Simulation summary

clean β2(2×4)-reconstructed InAs(001), reaction H2S(g) → SH* + H* (dissociative adsorption) at the two atoms of one dimer (bare As and bare As), upper dimer, 2.96 nm² supercell by rev-vdW-DF2//r²SCAN+rVV10 (remark: r2SCAN+rVV10 missed its lab check on barriers; the saddle may be that of another motion) -> activation barrier relative to an intermediate 1.17 eV, transition state energy with respect to the isolated reactants 0.52 eV, reverse barrier from an intermediate 0.77 eV
a-InGaZnO4, O atom (bonded to 1 In, 1 Ga and 2 Zn; 3.70 Å from the defect) at an O vacancy with one H 4.0 Å away (charge -1; as H on metal; the missing O was bonded to 1 In, 1 Ga and 1 Zn; the metals nearest to the vacant site are Ga at 1.4 Å, In at 1.7 Å, Zn at 2.2 Å, Zn at 3.3 Å and In at 3.5 Å) by LAK on r²SCAN geometries (remark: such values missed their lab check; a learned potential made the glass; metals trap two of the electrons, and in HSE06 such forms are almost never as stable as charge +1) -> NQCC C_Q for ¹⁷O -2.19 MHz
cubic diamond (C), O substitutional, overall spin moment 1 μB when the defect charge is +1, 0 μB when it is 0 by DFT (r2SCAN) (remark: the spin is unsure; may be a broken-symmetry spin state; this method missed its lab check) -> (+/0) thermodynamic transition level above the valence band edge 1.49 eV, (+/0) thermodynamic transition level below the conduction band edge 2.87 eV
bare Co(0001), ordered monolayer of the thiol C12H26S (R-SH → RS* + ½ H2, R = dodecyl), 4.76 molecules per nm², 1 per cell by BEEF-vdW on rev-vdW-DF2 geometries (remark: this kind of calculation missed its lab check; such changes were mostly too negative) -> work function shift relative to the uncoated surface -1.74 eV
O vacancy near the amorphous Y2O3/amorphous SiO2 interface, 4.3 Å from interface 1 in a-Y2O3, coordinated by 3 Y by TASK (remark: one site in one model; shallow levels aren't counted; a lower structure may be missing) -> q(EF = E_VBM), a-Y2O3 2 e, stable charge q with the Fermi energy at the amorphous Y2O3 conduction-band edge 0.00 e
non-crystalline Ta2O5 with 4.7 surface OH per nm², reaction O-Ti(NMe2)3* + H2O → O-Ti(NMe2)2(OH)* + HNMe2 (co-reactant's ligand exchange; following O-H* + Ti(NMe2)4 → O-Ti(NMe2)3* + HNMe2; the grafted Ti is bonded to two O and one OH of the surface), 1.27 nm² slab cell by r²SCAN+rVV10 (remark: not checked against measurements; one patch of a glass that a learned potential made; other bonds change too) -> E(separated products) − E(separated reactants) -0.32 eV, reaction energy ΔE, separated reactants → adsorbed products (before desorption) -1.06 eV, E_des (product) 0.74 eV
α-quartz SiO2, Sn dopant on a Si site paired with a Ga dopant on a Si site, charge 0, spin 1/2, about C1 symmetry, nucleus: Sn with 4 O at 1.89 to 2.00 Å, part of the defect, 2.0 Å from the atom with the most spin by DD-PBE0 on HSE06 geometries (remark: the isotropic part lacks core polarization) -> ¹¹⁹Sn isotropic hyperfine parameter 341 MHz, axial component b of the tin-119 hyperfine tensor (A∥ = A_iso + 2b) 14.5 MHz
the gas-phase ligand exchange MoO2F2 + TiCl4 → MoO2ClF + TiCl3F by PBE0-D3(BJ)//ωB97X-D3(BJ) (remark: not checked against measurements; DFT didn't confirm the whole path; a lower saddle may exist) -> 298 K enthalpy of the transition structure for elementary step 2 of 2 on the singlet PES relative to infinitely separated reactants -14.6 kJ mol⁻¹
interstitial O near the interface of amorphous SiO2 on amorphous InGaZnO4 (model 2), 0.4 Å into the amorphous SiO2 from interface 2, bonded to 2 O at charge +2, bonded to 1 Si + 2 Zn at charge -2 by hybrid DFT (HSE06) (remark: one site in one model; this method missed its lab check) -> A_iso(17O) of the atom with the highest spin population, q = -1 -51.1 MHz
baddeleyite-type HfO2, vacancy on the O sublattice paired with a Lu dopant on a Hf site, charge 0, spin 1/2, on the O site with 3 Hf at a mean 2.08 Å, about C1 symmetry, nucleus: Hf with 6 O at 2.04 to 2.23 Å, 3.44 Å from the atom with the most spin by PBEsol on HSE06 geometries (remark: hardly checked against measurements for such a metal; the orbital term is left out, and may be large; the isotropic part lacks core polarization) -> ¹⁷⁷Hf isotropic hyperfine parameter a_iso 87.8 MHz, ¹⁷⁷Hf anisotropic hyperfine parameter b (A∥ = a + 2b) 10.2 MHz
a-InGaZnO (In:Ga:Zn = 5:1:3), O atom (bonded to 3 In and 1 Zn; 2.88 Å from the defect) at an O vacancy (charge 0; the missing O was bonded to 1 In, 1 Ga and 1 Zn; nearest metals Ga at 1.4 Å, Zn at 1.6 Å, In at 2.1 Å, Zn at 3.3 Å and Zn at 3.4 Å) by DFT (r2SCAN) (remark: such values missed their lab check; a learned potential made the glass) -> NQCC C_Q for ¹⁷O 2.05 MHz, electric field gradient asymmetry parameter 0.84
NH3* → NH2* + H* step on iridium(111) carrying 2.5 preadsorbed N,N'-dimethylacetamidinate (Me-amd) ligands per nm², 1.61 nm² cell, Me-amd: N,N'-dimethylacetamidinate by r²SCAN+rVV10//rev-vdW-DF2 (remark: the same calculation in rev-vdW-DF2 missed its lab check on clean surfaces' barriers; the clean surface's cell may differ in width) -> transition-state energy relative to that on the clean surface, both referenced to the gas phase 0.25 eV
alpha-AlF3 (01-12), 6-fold coordinated site, reaction Al(CH3)3* → Al vacancy + Al(CH3)3(g) at a top Al atom (originally bonded to 6 F), lateral cell area of 1.92 nm² by RPBE//r²SCAN+rVV10 (remark: not checked against measurements) -> etch product desorption energy 1.34 eV
a shorted capacitor of tetragonal (P4mm) BaTiO3 (001) between Pt(001) electrodes, 17 cation planes thick, ending in TiO2, fcc Pt strained to fit the film, abrupt single-domain model, with Nb in place of all the outermost cations at its top interface, polarized toward the top interface, reached by spontaneous reversal from the opposite polarity by LDA on r²SCAN+rVV10 geometries (remark: not checked against measurements; a band edge may be pinned at the Fermi level) -> electric field in the film perpendicular to the interfaces (positive in the polarisation direction) 0.4 MV/cm
rock-salt GaN co-doped with 4.17 at.% Ca and 4.17 at.% Ge (cation basis), zero stress, one Ga44Ca2Ge2N48 special quasirandom structure (SQS) by DFT (LDA) (remark: the same calculation in r2SCAN+rVV10 missed its lab check) -> total energy relative to the wurtzite structure 789.2 meV per formula unit
(0001) surface of β-Si3N4 with 6.0 F/nm² and 6.0 NH/nm², O atom (bonded to N and Si of the surface) of adsorbed atomic O, at a coverage of 0.67/nm² by r²SCAN ΔSCF on r²SCAN+rVV10 geometries (remark: not checked against measurements; a bond of the surface opens) -> O 1s CLS relative to O coordinated to 2 H in an isolated H2O molecule -2.15 eV, initial-state term of ΔEB(O 1s) relative to O attached to 2 H in H2O gas 1.10 eV, final-state contribution to the O 1s core-level shift relative to O bonded to 2 H in gas-phase H2O -3.25 eV
amorphous indium gallium oxide with an atomic In:Ga ratio of 2:1, In atom (with a share of the trapped electrons; neighbours O at 2.11, 2.13, 2.24 and 2.34 Å; nearest metal Ga at 2.64 Å; 2.55 Å from the defect) at interstitial H (charge -1; as a hydroxyl; nearest metals In at 2.5 Å, Ga at 2.6 Å, In at 2.6 Å, In at 2.7 Å and In at 3.3 Å) by DFT (r2SCAN) (remark: a learned potential made the glass; metals trap two of the electrons, and in HSE06 such forms are almost never as stable as charge +1) -> increase in s-electron count within the atomic sphere relative to the same atom without the defect 0.07
ZrSiO4 [I41/amd], Y on Zr's site, charge +1, spin 1, about C1 symmetry, nucleus: O with 1 Si at 1.66 Å and 2 Zr at 2.22 to 2.28 Å, 2.45 Å from the atom with the most spin by hybrid DFT (HSE06) -> p-projected spin magnetization within the atom's PAW sphere 0.251 electrons
elementary step H2* + O* → OH* + H* on RuAl(110) with mixed Al/Ru termination by rev-vdW-DF2 (remark: this method missed its lab check; DFT didn't follow the whole path) -> E_act vs. separately adsorbed reactants 1.37 eV
silicon atom replacing selenium in a free-standing 1T-ZrSe2 monolayer by dielectric-dependent range-separated hybrid r²SCAN (remark: a shallow level, mostly set by the cell's size; depends on the cell's size; a charge is only barely stable; such values missed their lab check) -> (2+/+) thermodynamic transition level above the valence band edge 1.06 eV, (2+/+) thermodynamic transition level below the conduction band edge 0.76 eV, ε(+2/+1) − E_vac -5.44 eV
reaction Cu(dmap)* → Cu* + dmap* on Al/Cu-terminated θ-CuAl2(101), dmap: 1-dimethylamino-2-propoxide by rev-vdW-DF2 -> Cu–N distance in the transition state, breaking bond 2.96 Å, magnitude of the TS imaginary frequency with the slab atoms held fixed 12 cm^-1, net QTAIM charge on the adsorbate in the transition state -1.94 e, ZPE(TS) − ZPE(reactant state) -0.03 eV
3C-SiC, C on the Si site paired with C on the Si site, 3C polytype, charge +1, spin 1/2, about Cs symmetry, nucleus: C with 1 C at 1.67 Å and 3 Si at 1.92 to 1.93 Å, 2.53 Å from the atom with the most spin by PBEsol on HSE06 geometries -> ¹³C isotropic hyperfine parameter a_iso 40.8 MHz, axial component b of the carbon-13 hyperfine tensor (A∥ = a + 2b) 5.75 MHz, Voronoi spin population of the atom 0.055 electrons
initially bare CoSi2(111), ending in a Si-Co-Si trilayer, after adsorbing 8.2 I per nm², removal of one surface atom as SiI4(g), 1.10 nm² cell by RPBE//r²SCAN+rVV10 (remark: not checked against measurements; an upper bound) -> E_rem, lowest value among the sites found, any ligands sourced from the surface -0.33 eV
bilayer MoSSe with the Se–Se interface (S–Mo–Se/Se–Mo–S) and AbA BcB stacking, under -2% biaxial strain, stacking listed bottom to top, anions in uppercase by HSE06-D3(BJ) on r²SCAN+rVV10 geometries (remark: not checked against measurements) -> electrostatic potential of the top vacuum region relative to the bottom one -28.0 mV
O vacancy near the amorphous-Al2O3/bixbyite-In2O3(001) interface, 5.1 Å from interface 2 in a-Al2O3, coordinated by 3 Al by hybrid DFT (HSE06) (remark: one site in one model; one charge is only metastable; a nearby site is lower; a lower state of another sort isn't counted; the defect moves or rebonds away from this site; a lower structure may be missing; this method missed its lab check; includes rebonding) -> mass-weighted structural difference between the equilibrium geometries in charge states +2 and 0 12.9 amu^½ Å
Ta2C [#164], Cl at a vacancy trap on the Ta sublattice, Cl coordinated by 3 Ta and 3 C, vacancy formation energy included, Cl referenced to Cl2 gas and removed Ta to elemental Ta by PBEsol on rescaled r²SCAN geometries (remark: not checked against measurements) -> solution energy E_sol excluding zero-point energy 3.78 eV, E_sol incl. r2SCAN ZPE 3.82 eV
pristine Mo(110), band of the umbrella of CH3 bonded to two Mo and Pt (mixed with the umbrella of CH3 bonded to Pt; 2 modes per cell) at the reacting site after the step Pt(MeCp)Me3 → Pt(MeCp)Me2* + Me*, lateral cell size 1.1 nm² by r²SCAN+rVV10 (remark: such values missed their lab check in r2SCAN+rVV10; other bonds also changed, which the equation doesn't show; the product may have lower forms) -> ω_harm (intensity-weighted mean) 1183 cm^-1, harmonic frequency of the deuterated isotopologue (D replacing H) 906 cm^-1
GaN(0001) with 75% of the surface Ga atoms terminated by NH2 and 25% by NH3, after adsorption of 7.6 HF/nm², removal of one surface atom as GaF3(g), lateral cell area of 1.05 nm² by HSE06//r²SCAN+rVV10 (remark: not checked against measurements; an upper bound; the polar slab has an unscreened field) -> E_rem, lowest value among the sites found, any ligands sourced from the surface 6.74 eV
CH2CHCC on the Al-terminated (10-11) surface of Ni2Al3 by rev-vdW-DF2 -> net Bader charge of the adsorbate -3.42 e, ΔΦ_ads at an area of 1.21 nm² per adsorbate 0.20 eV, maximum harmonic vibrational wavenumber of the adsorbate 3002 cm^-1
H diffusion along the Σ5 (001) twist GB in fcc Rh by DFT (PBEsol) (remark: the same calculation in r2SCAN missed its lab check) -> H interstitial migration barrier along [310] 0.28 eV, H interstitial migration barrier along [-130] 0.28 eV
protolytic elimination of HCl from TaCl4I + HI to form TaCl3I2 in the gas phase by CCSD(T)//ωB97X-D3(BJ) (remark: the same calculation in ωB97M-V missed its lab check on activation energies; its basis overbinds saddles with such heavy atoms, so the barrier is probably too low) -> ΔH‡ (298 K, singlet path, vs. separated reactants) 20.4 kJ mol⁻¹
amorphous gallium zinc oxide with an atomic Ga:Zn ratio of 1:5, O atom (bonded to 4 Zn; 3.08 Å from the defect) at an O vacancy holding one H (charge -1; as H on metal; the missing O was bonded to 1 Ga and 3 Zn; nearest metals Zn at 1.6 Å, Zn at 2.2 Å, Zn at 2.2 Å, Ga at 2.3 Å and Zn at 3.3 Å) by HSE06 on r²SCAN geometries (remark: such values missed their lab check; a learned potential made the glass; it may ionize in a larger cell; metals trap two of the electrons, and in HSE06 such forms are almost never as stable as charge +1) -> NQCC C_Q for ¹⁷O 2.21 MHz